Relaxed structures from a DFT study of interstitial O near the interface of HfO2 on Si(001)

They can include metastable forms and reference structures, such as a clean host or a free molecule. Learned potentials proposed many of the starting structures, and made any amorphous part.

A periodic cell (H4Hf39O91Si104, charge -2), relaxed in r2SCAN:
238
Lattice="10.8885 0 0 0 10.8885 0 -0.3885 -0.5417 31.6355" pbc="T T T"
O 0.849 3.772 0.197
O 1.322 9.312 0.205
Si 10.173 4.268 0.272
Si 7.624 8.363 0.382
Si 0.155 10.439 0.441
Si 5.328 10.684 0.429
Si 2.274 3.022 0.52
Si 7.68 3.107 0.635
Si 5.935 4.884 0.706
Si 2.312 8.116 0.781
Si 1.226 1.263 1.742
Si 6.603 1.337 1.747
Si 9.318 9.44 1.715
Si 3.929 4.128 1.837
Si 0.967 6.552 1.833
Si 6.674 6.775 1.891
Si 3.89 9.467 1.872
Si 9.186 4.008 2.284
Si 8.014 -0.017 3.096
Si 2.565 -0.013 3.213
Si 10.775 2.609 3.242
Si 5.234 2.674 3.17
Si 2.554 5.499 3.194
Si 5.278 8.131 3.222
Si 10.698 8.095 3.16
Si 8.013 5.595 3.424
Si 1.262 4.042 4.541
Si 1.143 9.502 4.528
Si 6.679 9.517 4.522
Si 3.921 1.341 4.589
Si 9.364 1.288 4.559
Si 6.597 4.075 4.563
Si 3.903 6.787 4.598
Si 9.422 6.885 4.704
Si 5.306 -0.03 5.904
Si 10.708 -0.044 5.943
Si 7.999 2.696 5.887
Si 10.778 5.406 5.923
Si 2.525 8.159 5.91
Si 2.575 2.706 5.952
Si 5.257 5.421 5.957
Si 8.004 8.211 5.98
Si 1.184 1.343 7.276
Si 6.65 1.339 7.286
Si 3.916 4.063 7.337
Si 9.374 4.058 7.251
Si 1.214 6.775 7.313
Si 6.643 6.799 7.283
Si 3.917 9.506 7.255
Si 9.363 9.527 7.355
Si 2.561 -0.018 8.61
Si 10.723 2.711 8.634
Si 8.026 5.433 8.607
Si 5.262 8.143 8.633
Si 7.997 -0.002 8.693
Si 5.293 2.692 8.667
Si 2.562 5.424 8.699
Si 10.722 8.13 8.673
Si 3.894 1.325 10.005
Si 9.378 1.37 10.018
Si 1.18 4.05 10.038
Si 6.676 4.09 9.978
Si 3.945 6.787 10.037
Si 9.362 6.755 10.025
Si 1.226 9.508 9.987
Si 6.605 9.497 10.019
Si -0.12 -0.001 11.336
Si 5.231 -0.032 11.381
Si 2.547 2.679 11.392
Si 8.032 2.763 11.352
Si 5.316 5.404 11.376
Si 10.726 5.414 11.412
Si 7.951 8.093 11.358
Si 2.572 8.158 11.367
Si 6.591 1.433 12.623
Si 9.362 9.499 12.583
Si 3.943 4.038 12.722
Si 1.249 6.776 12.727
Si 1.201 1.327 12.795
Si 9.372 4.066 12.805
Si 6.631 6.733 12.809
Si 3.889 9.49 12.792
Si 7.994 0.048 13.806
Si 10.694 8.152 13.96
Si 5.278 2.699 14.129
Si 2.652 5.418 14.095
Si 5.225 8.087 14.143
Si 2.548 -0.029 14.194
Si -0.12 2.728 14.173
Si 8.002 5.375 14.212
Si 6.691 9.595 15.15
Si 9.246 1.32 15.304
Si 9.477 6.768 15.417
Si 1.125 9.421 15.434
Si 1.318 4.095 15.517
Si 3.971 1.305 15.561
Si 6.599 4.024 15.609
Si 3.928 6.725 15.641
Si 8.115 8.339 16.433
Si 10.329 10.599 16.558
Si 5.559 -0.017 16.746
Si 0.345 5.865 16.726
Si 1.989 7.619 16.663
Si 7.687 2.292 16.789
Si 2.914 2.959 16.885
Si 5.144 5.201 17.105
O 9.182 9.483 17.197
O 6.641 1.106 17.327
O 6.975 7.64 17.317
O 4.03 4.016 17.564
O 10.586 0.423 18.02
H 8.386 2.836 17.979
O 5.006 9.884 17.95
H 2.169 8.049 18.067
O -0.007 5.416 18.237
O 2.341 2.312 18.269
O 5.731 5.753 18.531
Hf 5.974 7.991 19.03
Hf 9.226 10.227 19.307
O 7.719 8.973 19.386
Hf 0.996 1.398 19.461
O 1.677 10.293 19.527
O 3.911 7.883 19.571
Hf 3.681 9.996 19.699
O 10.57 2.837 19.766
O 8.573 6.136 19.829
O 8.083 0.899 19.868
O 4.339 1.057 19.909
O 5.981 3.01 20.028
Hf 10.114 4.854 19.98
Hf 3.948 3.163 20.222
O 10.115 8.738 20.297
Hf 6.833 4.947 20.449
O 2.487 4.552 20.479
O 5.497 9.718 20.608
O 8.508 3.77 20.67
O 6.52 7.119 20.735
O 10.486 0.373 20.768
Hf 6.249 0.881 20.768
O 2.092 1.965 21.06
O 4.819 5.054 21.053
Hf 3.346 6.615 21.145
Hf 8.381 7.85 21.166
Hf 9.21 1.996 21.385
O 0.36 5.284 21.538
Hf 0.867 9.579 21.468
O 1.533 7.646 21.568
O 2.964 10.058 21.62
O 7.646 9.891 21.856
O 7.309 1.92 22.18
O 4.051 2.874 22.242
Hf 1.672 3.816 22.29
O 4.431 7.669 22.328
O 9.151 6.358 22.396
O -0.218 2.833 22.538
O 6.907 4.946 22.49
O 5.234 0.453 22.63
Hf 3.185 0.849 22.758
Hf 5.706 9.119 22.768
O 3.04 5.437 22.933
O 10.215 8.748 22.852
Hf 0.176 6.771 23.002
O 1.099 -0.208 23.211
Hf 5.023 4.533 23.237
O 7.429 7.968 23.223
O 9.25 0.764 23.359
O 2.045 2.27 23.678
Hf 8.635 9.762 23.709
Hf 7.849 6.018 24.012
Hf 0.213 1.488 24.079
Hf 6.775 1.475 24.099
O 0.87 5.044 24.054
O 1.652 7.727 24.337
O 6 3.243 24.384
O 6.701 10.338 24.387
O 3.291 -0.249 24.501
O 5.741 6.003 24.505
O 9.94 6.668 24.822
O 4.971 8.602 24.76
Hf 2.629 5.988 24.976
O 3.678 4.239 25.09
O 8.555 4.429 25.185
Hf 1.647 9.559 25.294
O 0.255 2.87 25.519
O 5.135 1.317 25.584
O 8.012 1.505 25.725
O 8.866 9.624 25.693
O 0.703 0.394 25.765
Hf 10.525 4.816 25.765
O 7.66 7.057 25.823
Hf 4.738 10.269 25.944
Hf 5.688 7.263 26.109
Hf 4.372 2.967 26.423
O 3.681 6.827 26.496
O 1.423 5.676 26.556
Hf 9.415 7.783 26.575
O 0.346 8.708 26.716
Hf 7.785 3.297 26.815
O 3.018 9.468 26.79
O 5.924 4.184 26.86
O 6.219 9.191 27.044
Hf 8.011 -0.142 27.309
Hf 0.47 1.827 27.347
O 2.487 2.693 27.306
O 9.771 3.385 27.319
O 9.889 6.006 27.479
O 4.441 0.306 27.934
O 9.809 0.504 27.862
O 7.07 1.684 27.959
O 6.135 6.728 28.114
Hf 2.382 6.708 28.169
O 8.907 8.909 28.207
O 1.425 0.23 28.534
O 7.822 4.337 28.645
O 4.695 2.939 28.693
O 3.693 5.299 28.71
Hf -0.075 9.733 28.725
Hf 5.86 4.864 28.874
Hf 3.119 9.96 28.875
O 0.534 2.991 29.04
Hf 10.093 4.626 28.983
O 1.61 8.483 29.016
Hf 2.503 3.627 29.132
O 6.919 -0.463 29.174
O 1.206 5.387 29.168
O 4.301 8.361 29.154
Hf 6.307 8.463 29.207
Hf 5.678 1.176 29.293
O 7.49 7.368 30.476
O 10.241 10.226 30.544
O 4.372 -0.114 30.604
O 2.694 2.462 30.73
H 6.403 2.226 30.825
O 5.467 4.846 30.792
O 9.642 4.944 30.852
H 2.648 6.982 31.241
O 8.695 2.563 31.293
O 6.03 8.965 31.535

A periodic cell (H4Hf39O91Si104, charge +2), relaxed in r2SCAN:
238
Lattice="10.8885 0 0 0 10.8885 0 -0.3885 -0.5417 31.6355" pbc="T T T"
O 1.302 9.353 0.185
O 1.147 4.162 0.261
Si 7.639 8.454 0.37
Si 0.142 10.495 0.377
Si 5.333 10.739 0.397
Si 2.357 3.089 0.502
Si 10.837 5.22 0.601
Si 7.574 2.898 0.695
Si 2.373 8.223 0.68
Si 5.543 5.275 0.766
H 6.585 4.092 1.157
Si 1.207 1.334 1.653
Si 9.312 9.516 1.697
Si 6.47 1.283 1.918
Si 9.292 4.032 1.869
Si 3.864 4.12 1.948
Si 1.098 6.762 1.948
Si 6.675 6.92 1.913
Si 3.901 9.528 1.853
Si 2.521 0.038 3.149
Si 10.7 2.623 3.124
Si 7.988 -0.028 3.151
Si 7.999 5.469 3.236
Si 10.599 8.173 3.186
Si 5.182 2.703 3.28
Si 2.514 5.473 3.292
Si 5.24 8.192 3.251
Si 9.335 1.327 4.53
Si 1.144 4.024 4.53
Si 1.134 9.541 4.496
Si 3.839 1.337 4.604
Si 6.6 4.09 4.559
Si 3.881 6.828 4.61
Si 9.341 6.805 4.607
Si 6.639 9.533 4.562
Si 5.257 -0.006 5.922
Si 10.677 -0.02 5.913
Si 2.492 2.709 5.945
Si 7.978 2.711 5.896
Si 5.24 5.441 5.943
Si 10.711 5.417 5.916
Si 2.488 8.193 5.913
Si 7.962 8.162 5.942
Si 1.143 1.338 7.275
Si 6.619 1.352 7.275
Si 3.877 4.066 7.289
Si 9.341 4.064 7.256
Si 1.173 6.787 7.279
Si 6.611 6.8 7.283
Si 3.885 9.518 7.26
Si 9.333 9.509 7.291
Si 2.527 -0.01 8.621
Si 10.69 2.715 8.639
Si 7.987 5.437 8.617
Si 5.233 8.153 8.635
Si 7.968 -0.014 8.663
Si 5.252 2.708 8.652
Si 2.53 5.432 8.672
Si 10.69 8.142 8.656
Si 3.871 1.335 9.99
Si 9.349 1.356 9.992
Si 1.165 4.052 10.015
Si 6.636 4.09 9.965
Si 3.916 6.784 10.011
Si 9.339 6.765 10.007
Si 1.194 9.507 9.974
Si 6.588 9.499 10.002
Si 10.739 0.002 11.337
Si 8.002 2.757 11.341
Si 5.212 -0.026 11.377
Si 2.529 2.687 11.397
Si 5.286 5.412 11.375
Si 10.705 5.418 11.404
Si 7.93 8.102 11.364
Si 2.545 8.156 11.358
Si 6.575 1.428 12.608
Si 9.353 9.492 12.58
Si 3.932 4.038 12.709
Si 1.238 6.765 12.708
Si 1.182 1.326 12.779
Si 9.353 4.064 12.778
Si 6.616 6.734 12.794
Si 3.87 9.487 12.765
Si 7.987 0.051 13.835
Si 10.688 8.149 13.97
Si 5.28 2.705 14.135
Si 2.641 5.418 14.106
Si 5.203 8.089 14.144
Si 2.534 -0.034 14.187
Si -0.144 2.728 14.165
Si 7.982 5.373 14.213
Si 6.655 9.601 15.133
Si 9.235 1.337 15.316
Si 9.46 6.763 15.4
Si 1.121 9.419 15.43
Si 3.964 1.306 15.514
Si 1.289 4.092 15.485
Si 6.593 4.028 15.608
Si 3.918 6.732 15.637
Si 8.093 8.351 16.465
Si 10.328 -0.282 16.57
Si 0.339 5.87 16.745
Si 1.99 7.632 16.678
Si 5.542 -0.012 16.769
Si 7.68 2.306 16.821
Si 2.895 2.952 16.878
Si 5.132 5.205 17.117
O 9.17 9.487 17.168
O 6.626 1.114 17.305
O 6.941 7.642 17.3
O 4.005 4.021 17.492
O 4.98 9.883 17.93
O 10.603 0.404 18.024
H 8.371 2.845 18.014
H 2.192 8.059 18.078
O 2.321 2.249 18.207
O 0.009 5.388 18.232
O 5.716 5.744 18.533
Hf 5.985 7.964 19.086
Hf 9.261 10.208 19.326
O 7.756 8.941 19.375
Hf 1.034 1.381 19.495
O 1.693 10.268 19.53
O 3.923 7.853 19.576
Hf 3.691 9.973 19.72
O 10.607 2.82 19.779
O 8.598 6.11 19.82
O 8.119 0.879 19.862
O 4.398 1.02 19.928
O 6.036 3.004 19.997
Hf 10.137 4.832 20.004
Hf 4.033 3.124 20.32
O 10.152 8.708 20.292
O 2.548 4.507 20.506
Hf 6.873 4.907 20.482
O 5.529 9.652 20.584
O 8.553 3.751 20.707
O 10.519 0.35 20.777
Hf 6.3 0.789 20.787
O 6.554 7.082 20.756
O 2.158 1.945 21.072
O 4.871 5.013 21.107
Hf 3.374 6.571 21.165
Hf 8.426 7.823 21.167
Hf 9.24 1.967 21.407
O 0.405 5.266 21.54
Hf 0.894 9.547 21.483
O 1.57 7.619 21.584
O 2.986 10.036 21.63
O 7.656 9.892 21.851
O 7.321 1.892 22.178
O 4.175 2.792 22.309
Hf 1.686 3.793 22.304
O 4.451 7.645 22.334
O 9.186 6.328 22.387
O 6.957 4.903 22.518
O 5.274 0.365 22.641
O -0.184 2.809 22.551
Hf 3.227 0.808 22.789
O 10.231 8.72 22.835
Hf 5.729 9.072 22.793
O 3.094 5.384 22.954
Hf 0.208 6.753 23.009
O 1.127 -0.253 23.243
O 7.475 7.958 23.226
O 9.296 0.74 23.332
Hf 5.087 4.485 23.292
O 2.078 2.24 23.678
Hf 8.665 9.752 23.704
Hf 7.889 6.007 24.009
Hf 0.248 1.457 24.092
Hf 6.792 1.467 24.094
O 0.907 5.02 24.052
O 1.682 7.697 24.352
O 6.749 10.332 24.449
O 3.322 -0.306 24.507
O 6.157 3.278 24.497
O 5.766 6.003 24.499
O 9.975 6.654 24.822
O 5.011 8.586 24.764
Hf 2.671 5.954 24.968
O 3.736 4.2 25.121
O 8.612 4.428 25.169
Hf 1.687 9.537 25.293
O 5.106 1.326 25.494
O 0.294 2.845 25.534
O 8.093 1.509 25.675
O 8.953 9.6 25.68
O 0.748 0.37 25.791
Hf 10.563 4.786 25.758
O 7.687 7.027 25.837
Hf 4.801 10.275 25.931
Hf 5.708 7.238 26.106
Hf 4.409 2.936 26.468
O 1.449 5.637 26.546
O 3.696 6.817 26.498
Hf 9.442 7.754 26.568
Hf 7.792 3.301 26.74
O 0.403 8.662 26.767
O 3.081 9.457 26.797
O 5.935 4.221 26.904
O 6.278 9.176 27.029
Hf 8.051 -0.133 27.248
O 2.508 2.701 27.335
O 9.768 3.358 27.322
Hf 0.489 1.817 27.357
O 9.923 5.968 27.483
O 7.045 1.687 27.829
O 4.516 0.347 27.905
O 9.841 0.481 27.854
Hf 2.34 6.689 28.123
O 6.15 6.721 28.124
O 8.929 8.88 28.199
O 1.453 0.226 28.55
O 4.727 2.972 28.73
O 7.848 4.327 28.689
O 3.683 5.33 28.732
Hf -0.026 9.706 28.68
Hf 3.189 9.992 28.811
Hf 5.891 4.869 28.875
Hf 10.069 4.605 28.983
O 1.693 8.482 29.038
O 6.996 -0.425 29.137
O 0.53 2.982 29.079
Hf 2.512 3.648 29.13
Hf 6.418 8.504 29.125
O 1.196 5.378 29.17
Hf 5.783 1.238 29.31
O 4.454 8.503 29.257
O 7.5 7.393 30.508
O 10.2 10.246 30.504
O 4.426 0.009 30.638
O 2.772 2.471 30.742
O 6.873 2.175 30.78
O 5.349 4.854 30.838
O 9.738 5.148 30.881
H 2.647 6.992 31.175
O 6.11 9.092 31.61

A periodic cell (H4Hf39O91Si104), relaxed in r2SCAN:
238
Lattice="10.8885 0 0 0 10.8885 0 -0.3885 -0.5417 31.6355" pbc="T T T"
O 6.65 9.633 0.01
O 1.486 9.426 0.145
O 1.431 4.353 0.236
Si 7.76 8.403 0.39
Si 0.264 10.501 0.394
Si 2.505 3.141 0.578
Si 0.151 5.324 0.644
Si 5.589 10.804 0.559
Si 5.938 4.965 0.746
Si 2.529 8.286 0.702
Si 7.589 3.201 0.754
Si 1.309 1.373 1.667
Si 9.459 9.483 1.713
Si 9.463 4.09 1.879
Si 6.796 6.817 1.888
Si 4.07 9.563 1.891
Si 6.734 1.396 1.968
Si 4.098 4.115 1.972
Si 1.294 6.82 2.021
Si 10.824 2.653 3.149
Si 8.176 -0.008 3.17
Si 2.651 0.067 3.164
Si 5.393 8.154 3.237
Si 10.75 8.19 3.241
Si 5.343 2.69 3.343
Si 2.717 5.476 3.302
Si 8.177 5.501 3.275
Si 1.296 4.051 4.54
Si 6.776 9.537 4.546
Si 1.27 9.577 4.537
Si 3.968 1.343 4.646
Si 9.486 1.343 4.577
Si 6.753 4.112 4.593
Si 4.032 6.842 4.649
Si 9.48 6.832 4.664
Si 5.38 -0.026 5.929
Si 8.102 2.713 5.925
Si -0.041 5.421 5.938
Si 2.616 8.2 5.931
Si -0.074 0.001 5.956
Si 2.617 2.723 5.968
Si 5.38 5.45 5.975
Si 8.083 8.187 5.965
Si 1.26 1.366 7.32
Si 6.722 1.354 7.296
Si 3.993 4.084 7.321
Si 9.457 4.076 7.285
Si 1.286 6.803 7.311
Si 6.726 6.825 7.319
Si 3.998 9.525 7.292
Si 9.441 9.534 7.325
Si 2.632 -0.004 8.638
Si 8.093 5.443 8.632
Si 8.062 -0.008 8.683
Si -0.101 2.723 8.668
Si 5.349 2.703 8.668
Si 2.632 5.441 8.692
Si -0.103 8.148 8.671
Si 5.329 8.155 8.662
Si 3.955 1.343 10.023
Si 9.425 1.371 10.023
Si 1.248 4.07 10.047
Si 6.724 4.1 9.986
Si 3.998 6.797 10.05
Si 9.422 6.776 10.036
Si 1.278 9.521 9.997
Si 6.666 9.513 10.034
Si -0.079 0.005 11.344
Si 5.279 -0.024 11.393
Si 2.597 2.69 11.405
Si 8.068 2.759 11.356
Si -0.113 5.423 11.418
Si 5.357 5.407 11.385
Si 7.998 8.099 11.369
Si 2.612 8.163 11.375
Si 6.623 1.442 12.637
Si 9.398 9.51 12.591
Si 3.982 4.047 12.736
Si 1.285 6.786 12.737
Si 1.237 1.337 12.8
Si 9.407 4.07 12.801
Si 6.666 6.738 12.814
Si 3.922 9.497 12.798
Si 8.016 0.048 13.813
Si -0.169 8.157 13.963
Si 5.301 2.7 14.145
Si 2.678 5.419 14.104
Si 5.247 8.084 14.145
Si 2.571 -0.025 14.2
Si -0.096 2.728 14.175
Si 8.025 5.369 14.212
Si 6.699 9.599 15.152
Si 9.259 1.325 15.304
Si 9.488 6.774 15.408
Si 1.141 9.427 15.439
Si 1.331 4.099 15.52
Si 3.98 1.311 15.575
Si 6.618 4.024 15.621
Si 3.944 6.73 15.648
Si 8.111 8.331 16.43
Si 10.326 10.593 16.553
Si 0.35 5.874 16.716
Si 1.998 7.623 16.662
Si 5.561 -0.019 16.752
Si 7.697 2.286 16.796
Si 2.913 2.962 16.899
Si 5.147 5.197 17.107
O 9.177 9.475 17.197
O 6.651 1.096 17.333
O 6.973 7.639 17.323
O 4.031 4.016 17.588
O 10.555 0.428 18.016
H 8.394 2.822 17.99
O 4.992 9.883 17.958
H 2.163 8.057 18.067
O -0.029 5.425 18.222
O 2.339 2.331 18.301
O 5.729 5.754 18.537
Hf 5.942 7.99 19.018
Hf 9.185 10.224 19.289
Hf 0.949 1.39 19.444
O 7.672 8.98 19.401
O 1.625 10.28 19.522
O 3.869 7.871 19.56
Hf 3.63 9.982 19.682
O 10.52 2.828 19.753
O 8.533 6.149 19.833
O 8.029 0.881 19.872
O 4.272 1.047 19.921
Hf 10.064 4.849 19.938
O 5.915 3.003 20.022
Hf 3.878 3.16 20.166
O 10.067 8.731 20.278
Hf 6.773 4.952 20.431
O 2.414 4.545 20.462
O 8.446 3.769 20.623
O 5.431 9.712 20.612
O 6.471 7.128 20.745
O 10.436 0.368 20.767
Hf 6.187 0.887 20.764
O 4.751 5.052 21.021
O 2.021 1.949 21.058
Hf 3.269 6.598 21.105
Hf 8.342 7.836 21.162
Hf 9.144 2.005 21.345
Hf 0.805 9.554 21.445
O 0.279 5.259 21.524
O 1.453 7.622 21.557
O 2.898 10.056 21.616
O 7.55 9.889 21.882
O 7.256 1.94 22.167
O 3.965 2.879 22.209
Hf 1.603 3.791 22.267
O 4.354 7.643 22.304
O 9.06 6.322 22.409
O 10.602 2.806 22.523
O 6.829 4.933 22.484
O 5.189 0.474 22.626
Hf 3.152 0.865 22.713
Hf 5.632 9.084 22.726
O 10.098 8.709 22.82
O 2.967 5.417 22.912
Hf 0.084 6.729 22.986
O 0.999 -0.299 23.248
Hf 4.945 4.517 23.193
O 7.348 7.95 23.246
O 9.138 0.758 23.389
O 1.969 2.235 23.665
Hf 8.551 9.737 23.694
Hf 0.134 1.455 24.038
O 0.789 5.012 24.042
Hf 7.751 5.995 24.02
Hf 6.751 1.491 24.087
O 1.573 7.695 24.312
O 5.885 3.213 24.352
O 6.581 10.355 24.429
O 3.251 -0.243 24.47
O 5.635 5.965 24.514
O 4.898 8.545 24.727
O 9.842 6.629 24.819
Hf 2.553 5.957 24.925
O 3.579 4.2 25.086
O 8.448 4.405 25.238
Hf 1.593 9.549 25.192
O 0.084 2.819 25.496
O 5.114 1.325 25.625
O 0.676 0.385 25.748
O 8.761 9.625 25.683
O 7.948 1.537 25.774
Hf 10.424 4.782 25.787
O 7.55 7.023 25.85
Hf 4.769 10.253 25.838
Hf 5.573 7.229 26.111
Hf 4.322 2.966 26.404
O 1.307 5.61 26.482
O 3.565 6.73 26.536
Hf 9.328 7.775 26.525
O 0.265 8.72 26.649
O 3.035 9.366 26.675
Hf 7.781 3.283 26.902
O 5.896 4.154 26.887
O 6.137 9.165 27.04
Hf 7.948 -0.12 27.298
Hf 0.404 1.765 27.278
O 2.387 2.651 27.344
O 9.8 3.452 27.43
O 9.807 6.05 27.507
O 9.77 0.454 27.842
O 4.397 0.276 27.94
O 7.079 1.728 28.051
Hf 2.133 6.478 28.106
O 5.968 6.739 28.155
O 8.822 8.881 28.194
O 1.397 0.087 28.442
Hf 3.031 9.779 28.617
O 4.627 2.93 28.699
Hf -0.146 9.667 28.667
O 7.714 4.393 28.781
O 3.554 5.243 28.784
Hf 5.694 4.884 28.874
O 1.559 8.3 28.907
O 6.9 -0.439 29.129
O 1.043 5.06 29.059
Hf 2.464 3.501 29.198
Hf 9.733 4.779 29.16
Hf 6.363 8.49 29.204
Hf 5.56 1.134 29.266
O 0.576 2.462 29.257
O 4.418 8.624 29.444
O 10.285 2.968 29.91
O 7.532 7.373 30.483
O 10.247 10.179 30.513
O 2.88 2.389 30.792
O 5.398 4.806 30.81
O 4.735 0.219 30.878
H 7.362 2.276 30.924
O 9.89 5.479 31.029
H 2.749 7.025 31.181

A periodic cell (H4Hf39O91Si104, charge -1, net moment 1 μB), relaxed in r2SCAN:
238
Lattice="10.8885 0 0 0 10.8885 0 -0.3885 -0.5417 31.6355" pbc="T T T"
O 1.321 9.32 0.2
O 0.908 3.897 0.286
Si 10.197 4.279 0.264
Si 7.629 8.369 0.37
Si 0.151 10.451 0.422
Si 5.369 10.72 0.411
Si 2.29 3.038 0.531
Si 7.714 3.114 0.61
Si 5.965 4.887 0.693
Si 2.382 8.184 0.718
Si 1.216 1.274 1.726
Si 9.316 9.45 1.698
Si 6.639 1.351 1.753
Si 3.981 4.088 1.832
Si 6.682 6.779 1.883
Si 3.932 9.502 1.872
Si 1.175 6.709 2.026
Si 9.216 4.047 2.285
Si 8.02 -0.025 3.103
Si 2.561 -0.007 3.196
Si 10.763 2.601 3.239
Si 5.259 2.652 3.189
Si 5.284 8.123 3.217
Si 10.629 8.118 3.196
Si 2.626 5.392 3.26
Si 7.998 5.589 3.43
Si 1.159 9.498 4.527
Si 6.68 9.508 4.526
Si 3.924 1.325 4.593
Si 9.363 1.279 4.565
Si 1.246 4 4.572
Si 6.601 4.064 4.578
Si 3.921 6.791 4.617
Si 9.401 6.858 4.731
Si 10.707 -0.058 5.944
Si 5.306 -0.044 5.91
Si 8.002 2.685 5.899
Si 10.78 5.394 5.941
Si 2.523 8.147 5.921
Si 2.584 2.683 5.969
Si 5.262 5.407 5.971
Si 7.998 8.207 5.995
Si 1.189 1.321 7.284
Si 6.648 1.328 7.293
Si 9.375 4.043 7.263
Si 3.917 4.052 7.348
Si 1.214 6.766 7.325
Si 6.643 6.791 7.296
Si 3.92 9.495 7.263
Si 9.364 9.519 7.364
Si 2.564 -0.034 8.621
Si 10.726 2.694 8.639
Si 8.025 5.422 8.615
Si 5.262 8.132 8.643
Si 7.996 -0.01 8.7
Si 5.295 2.681 8.675
Si 2.563 5.414 8.708
Si 10.721 8.122 8.682
Si 3.895 1.314 10.012
Si 9.378 1.36 10.025
Si 1.181 4.037 10.042
Si 6.676 4.079 9.986
Si 9.36 6.747 10.032
Si 3.945 6.777 10.047
Si 1.226 9.498 9.997
Si 6.605 9.488 10.025
Si -0.12 -0.01 11.342
Si 5.232 -0.041 11.386
Si 2.549 2.669 11.398
Si 8.033 2.754 11.358
Si 5.316 5.394 11.382
Si 10.725 5.402 11.414
Si 2.572 8.148 11.375
Si 7.95 8.084 11.364
Si 6.59 1.425 12.627
Si 9.361 9.491 12.587
Si 3.943 4.029 12.726
Si 1.247 6.766 12.729
Si 1.201 1.319 12.8
Si 9.372 4.058 12.809
Si 6.631 6.725 12.814
Si 3.889 9.482 12.797
Si 7.994 0.041 13.809
Si 10.694 8.143 13.961
Si 5.278 2.691 14.133
Si 2.651 5.409 14.097
Si 5.225 8.08 14.147
Si 2.548 -0.036 14.198
Si -0.12 2.721 14.176
Si 8.002 5.367 14.216
Si 6.69 9.59 15.152
Si 9.244 1.315 15.305
Si 9.476 6.762 15.418
Si 1.125 9.413 15.433
Si 1.317 4.088 15.519
Si 3.969 1.299 15.564
Si 6.598 4.017 15.611
Si 3.926 6.719 15.642
Si 8.115 8.335 16.435
Si 10.33 10.595 16.557
Si 5.557 -0.021 16.747
Si 0.344 5.86 16.724
Si 1.988 7.614 16.664
Si 7.686 2.287 16.792
Si 2.913 2.954 16.888
Si 5.142 5.196 17.104
O 9.183 9.478 17.196
O 6.64 1.1 17.328
O 6.974 7.637 17.318
O 4.028 4.012 17.564
O 10.587 0.423 18.017
H 8.386 2.833 17.981
O 5.002 9.88 17.951
H 2.167 8.046 18.067
O -0.009 5.412 18.234
O 2.343 2.309 18.273
O 5.728 5.751 18.529
Hf 5.968 7.992 19.027
Hf 9.225 10.227 19.302
O 7.712 8.978 19.386
Hf 0.992 1.397 19.46
O 1.669 10.29 19.529
O 3.904 7.88 19.568
Hf 3.673 9.993 19.697
O 10.569 2.837 19.771
O 8.57 6.142 19.826
O 8.083 0.899 19.863
O 4.335 1.053 19.911
O 5.975 3.01 20.016
Hf 10.108 4.856 19.975
Hf 3.945 3.159 20.216
O 10.11 8.738 20.294
Hf 6.826 4.948 20.438
O 2.482 4.547 20.478
O 5.487 9.713 20.607
O 8.502 3.772 20.661
O 6.513 7.12 20.731
O 10.482 0.373 20.769
Hf 6.248 0.875 20.761
O 4.814 5.051 21.05
O 2.089 1.963 21.062
Hf 3.34 6.611 21.138
Hf 8.375 7.848 21.158
Hf 9.205 2 21.378
O 0.353 5.284 21.536
Hf 0.86 9.579 21.468
O 1.526 7.646 21.569
O 2.955 10.061 21.622
O 7.628 9.904 21.859
O 7.301 1.927 22.167
O 4.056 2.867 22.242
Hf 1.662 3.814 22.283
O 4.421 7.668 22.323
O 9.144 6.358 22.393
O -0.225 2.831 22.54
O 6.901 4.953 22.481
O 5.233 0.453 22.629
Hf 3.185 0.856 22.75
O 10.199 8.748 22.846
Hf 5.695 9.118 22.758
O 3.038 5.43 22.93
Hf 0.167 6.773 22.995
O 1.085 -0.222 23.227
Hf 5.025 4.525 23.23
O 7.42 7.972 23.219
O 9.235 0.769 23.359
O 2.038 2.267 23.675
Hf 8.624 9.765 23.7
O 0.863 5.045 24.048
Hf 7.837 6.023 24
Hf 0.206 1.485 24.077
Hf 6.769 1.481 24.081
O 1.644 7.727 24.339
O 6.035 3.263 24.387
O 6.686 10.345 24.405
O 3.285 -0.25 24.495
O 5.724 6.007 24.498
O 9.932 6.671 24.818
O 4.958 8.603 24.751
Hf 2.625 5.984 24.957
O 3.672 4.228 25.089
O 8.548 4.437 25.176
Hf 1.647 9.567 25.28
O 0.243 2.868 25.52
O 5.114 1.339 25.554
O 8.005 1.512 25.719
O 8.872 9.63 25.685
O 0.703 0.397 25.775
Hf 10.514 4.815 25.752
O 7.647 7.059 25.819
Hf 4.752 10.282 25.916
Hf 5.672 7.267 26.095
Hf 4.349 2.965 26.43
O 1.41 5.666 26.541
O 3.665 6.825 26.49
Hf 9.403 7.786 26.56
O 0.347 8.704 26.729
Hf 7.764 3.307 26.788
O 3.03 9.473 26.783
O 5.901 4.19 26.863
O 6.223 9.205 27.034
Hf 8.003 -0.128 27.289
Hf 0.452 1.833 27.348
O 2.463 2.706 27.32
O 9.748 3.386 27.316
O 9.88 6.008 27.472
O 4.444 0.337 27.912
O 9.802 0.501 27.86
O 7.059 1.703 27.944
Hf 2.332 6.698 28.132
O 6.117 6.739 28.104
O 8.89 8.906 28.2
O 1.418 0.233 28.535
O 7.807 4.352 28.647
O 4.678 2.958 28.707
O 3.66 5.32 28.719
Hf -0.076 9.73 28.698
Hf 3.127 9.965 28.834
Hf 5.838 4.882 28.859
Hf 10.045 4.631 28.973
O 1.628 8.483 29.012
O 0.498 2.997 29.059
Hf 2.47 3.644 29.135
O 6.923 -0.437 29.163
O 1.171 5.392 29.159
O 4.358 8.432 29.198
Hf 6.349 8.481 29.178
Hf 5.669 1.195 29.275
O 7.502 7.367 30.474
O 10.23 10.213 30.53
O 4.398 -0.058 30.617
O 2.678 2.475 30.732
H 6.473 2.212 30.826
O 5.46 4.847 30.788
O 9.672 4.975 30.878
H 2.646 6.979 31.187
O 8.758 2.557 31.294
O 6.062 8.991 31.544
